First-principles data

HSE06 predicts that La on Zr's site next to N on O's site in ZrSiO4 (I41/amd) (charge +1, spin 1/2, about C1 symmetry, nucleus: Si with 3 O at 1.59 to 1.60 Å and 1 N at 1.81 Å, 1.81 Å from the atom with the most spin) (remark: a lower, rearranged state exists; the isotropic part lacks core polarization) has an isotropic ²⁹Si hyperfine coupling a of 7.22 MHz and an axial ²⁹Si hyperfine coupling b (A∥ = a + 2b) of -2.91 MHz.

r2SCAN predicts that cubic AlAs (F-43m) (sheared along [11-2] on the (111) plane with hydrostatic pressure held at 4 GPa, remaining stresses relaxed, stress and strain referenced to the hydrostatically compressed crystal) has a true shear stress (at 1.4% shear strain) of 0.50 GPa, a true shear stress (at 3.5% shear strain) of 1.18 GPa, a true shear stress (at 7% shear strain) of 2.18 GPa, a true shear stress (at 10.5% shear strain) of 3.03 GPa, a true shear stress (at 14% shear strain) of 3.73 GPa and a true shear stress (at 17.5% shear strain) of 4.29 GPa.

r2SCAN+rVV10 gives a Pbcn GeO2 (110) slab model (α-PbO2 prototype, 4 cation layers, no substrate) (hkl in the 4.3 × 5.3 × 4.8 Å cell setting, 2 HF/33 Å² adsorbed on each face) (remark: not checked against measurements) a spacing between cation layers 1 and 2 (counted from the surface, mean of both faces) of 3.346 Å and a spacing between cation layers 2 and 3 (counted from the surface, mean of both faces) of 3.345 Å.

ωB97M-V//ωB97X-D3(BJ) predicts that gaseous VEt4⁺ (rearranged, cation of: tetraethylvanadium) has a ground-state spin multiplicity of 3.

PBE0-D3(BJ) on r2SCAN+rVV10 geometries predicts that the reaction Se-Se + H2 → Se-H + H-Se of one molecule with one Se-Se bond in GeSe2 in the amorphous state (at one 2.41 Å bond picked for a low transition state, with the attacked Se bonded to 1 Ge and 1 Se, and the leaving Se to 1 Se and 1 Ge at an angle of 96° to the bond) (remark: the same calculation in r2SCAN+rVV10 missed its lab check on reaction energies; a learned potential made the glass; other bonds change too) has a reaction energy (from the free gas and the empty glass, negative if favourable) of -0.20 eV.

r2SCAN+rVV10 gives a 3-atom Mg cluster on TiN(111) capped by 1 ML NH occupying the N sites of the following layer (most stable horizontal arrangement) (remark: an idealized termination) a shortest Mg-Mg distance within the cluster of 2.99 Å, a shortest distance to a surface N atom of 2.07 Å, a net Hirshfeld spin moment on the cluster of 0.0 μB and an adhesion energy against the free cluster frozen in this shape (positive if bound) of 4.63 eV.

r2SCAN gives a Zn atom (bonded to 4 O; 3.37 Å from the defect) at interstitial H (charge -1; as H on metal; nearest metals Ga at 1.6 Å, Zn at 2.0 Å, Ga at 3.1 Å, Zn at 3.1 Å and Zn at 3.2 Å) in a-GaZnO (Ga:Zn = 5:1) (remark: not checked against measurements; a learned potential made the glass; usually not the lowest form at this charge; includes a lasting rearrangement of the glass; without the cell's charged background, about 0.2 eV higher per unit of positive charge; with the core hole its sign may differ) an initial-state Zn 1s binding-energy shift (relative to its element's mean in the defect-free film) of -0.04 eV and an initial-state Zn 1s binding-energy shift (relative to the same atom without the defect) of -0.12 eV.

ωB97M-V//ωB97X-D3(BJ) gives TiF4 + CH3SH → Ti(CH3S)F3 + HF (gas-phase protonolysis) a Eckart tunneling factor at the highest transition state (100 °C) of 1, a Eckart tunneling factor at the highest transition state (200 °C) of 1, a Eckart tunneling factor at the highest transition state (300 °C) of 1 and a Eckart tunneling factor at the highest transition state (400 °C) of 1.

r2SCAN on HSE06 geometries gives a bismuth dopant on an indium site in cubic In2O3 (charge +1, spin 1/2, on the In site with 6 O at a mean 2.19 Å, about C2 symmetry, nucleus: Bi with 6 O at 2.17 to 2.25 Å, part of the defect and with the most spin) (remark: the isotropic part lacks core polarization) an isotropic ²⁰⁹Bi hyperfine coupling a of 24702 MHz and an axial ²⁰⁹Bi hyperfine coupling b (A∥ = a + 2b) of 8.84 MHz.

HSE06 ΔSCF on r2SCAN+rVV10 geometries predicts that a C atom (in C8H12Pt; bonded to H, 2 C and Pt) of reacted Pt(MeCp)Me3 (split into C9H15Pt (on N and Si) and H (on N)) on bare β-Si3N4 (0001) surface (adsorption density 0.67 nm⁻²) (remark: not checked against measurements; the surface is metastable, as it has a lower form; other products may be lower; less sure, as electrons probably drifted into a level that the hole pulls down) has a core-level C 1s binding-energy shift (relative to C bonded to H, 2 C and Pt in gaseous Pt(MeCp)Me3, a mean over 2 such atoms) of 1.13 eV.

PBEsol predicts that a single Sn adatom at an A step (with a square microfacet) of Pd(111) (remark: the same calculation in r2SCAN+rVV10 missed its lab check on barriers) has a hopping barrier on the upper terrace of 0.121 eV, a hopping barrier along the step's foot of 0.421 eV, a barrier for descending the step by a hop, from its upper edge of 0.619 eV, a Ehrlich-Schwoebel barrier by a hop (descent saddle less terrace saddle) of 0.635 eV, a barrier for descending the step by exchange, from its upper edge of 0.311 eV and a Ehrlich-Schwoebel barrier by exchange (descent saddle less terrace saddle) of 0.327 eV.

r2SCAN predicts that the (1 0 1) facet of orthorhombic IrSi (Pnma) (MnP prototype, axis order b < a < c, 16.6-Å slab, 1×1 relaxation cell, cleavage between planes spaced 0.98 Å, Si termination on both surfaces, for the terminating Si atom) has an outward displacement from the bulk site of -0.43 Å, a lateral displacement from the bulk site of 1.73 Å, a Bader charge of 0.93 e and a shortest Si-Ir distance of 2.396 Å.

r2SCAN ΔSCF on r2SCAN+rVV10 geometries predicts that a C atom (in C2H3O2; bonded to 3 H and C) of the adsorbed product of the step OH* + AcOH → OAc* + H2O on hydroxylated β-Ga2O3(010), with 5.8 terminal OH and 5.8 bridging OH per nm² (coverage 0.73 per nm²) (remark: its lab check passed, but had no case like this; the product may have lower forms) has a core-level C 1s binding energy (from the vacuum level of the adsorbate-free surface, calibrated to one measured line) of 290.70 eV.

r2SCAN predicts that diffusion of Ru along the fcc Cu Σ5 (310)[001] symmetric tilt GB (remark: this method missed its lab check) has an activation energy including any defect formation (along [001]) of 1.39 eV.

r2SCAN gives an O atom (bonded to 1 In and 3 Zn at 1.93 to 2.13 Å) in amorphous In-Zn oxide (In:Zn = 1:5) (defect-free, quenched sample 5) (remark: such values missed their lab check; a learned potential made the glass) a quadrupole coupling C_Q of ¹⁷O of -0.79 MHz and a field-gradient asymmetry η of 0.83.

r2SCAN predicts that the nitrogen–silicon complex (N_O–Si_La) in hexagonal La2O3 (charge state -2, at the O site with 6 La neighbors at 2.73 Å) (remark: such values missed their lab check) has an initial-state O 1s binding-energy shift from the perfect crystal (mean over 2 atoms 4.3 Å from the defect's centre) of -0.21 eV.